compound & space group & theory & result \\
\hline
Li2PbSiSe4 & Cm & r2SCAN shifted to the HSE06 gap + SOC & RI at 589 nm (52° from the c axis) 3.24; index of refraction along b at a wavelength of 589 nm 3.35; real part of the refractive index at 589 nm with the electric field 12° off the a axis 3.40 \\
K3Ca2TaO6 & C2/m & r2SCAN shifted to the HSE06 gap & refractive index n for 589 nm light polarised normal to (001) 1.81; index of refraction along b at a wavelength of 589 nm 1.85; index of refraction along a at a wavelength of 589 nm 1.85 \\
C14H10ClNO3S & P-1 & r2SCAN+rVV10 shifted to the HSE06 gap & real part of the refractive index at 589 nm with the electric field 53° off the a axis 1.71; principal refractive index at 589 nm (32° from b) 1.88; RI at 589 nm (19° from the c axis) 1.96 \\
TaO2I & Cmcm & r2SCAN+rVV10 shifted to the HSE06 gap & index of refraction along a at a wavelength of 589 nm 2.82; index of refraction along b at a wavelength of 589 nm 3.12; refractive index n in the crystallographic c direction at λ = 589 nm 2.85 \\